Calculated properties

According to r2SCAN+rVV10, a free-standing ZrO2 slab (parent phase: antipolar orthorhombic Pbca, orientation: (201), cation layers: 3) (pristine surface, indexed using lattice parameters 10.1, 5.3 and 5.1 Å) (remark: not checked against measurements) has an energy of the crystal that it was cut from relative to the bulk monoclinic (P21/c) phase of 21.0 meV per cation. At the r2SCAN+rVV10 level, a free-standing (001) film of 8 cation layers cut from tetragonal (P42/nmc) HfO2 (indexed on a 3.6 × 3.6 × 5.2 Å cell, with 2 × (O replaced by 2 F) on each face per 25 Å² cell) (remark: not checked against measurements) shows an energy of the crystal that it was cut from relative to the bulk monoclinic (P21/c) phase of 127.8 meV per cation. At the LDA on r2SCAN+rVV10 geometries level, a free-standing (111) slab of polar orthorhombic (Pca21) Hf0.5Zr0.5O2 with 8 cation layers (polar axis along c, alternating Hf and Zr planes, clean surfaces) (remark: not checked against measurements) shows an energy of the crystal that it was cut from relative to the bulk monoclinic (P21/c) phase of 43.3 meV per cation and a vacuum level at the polarization's positive face minus that at its negative face of -2.83 eV.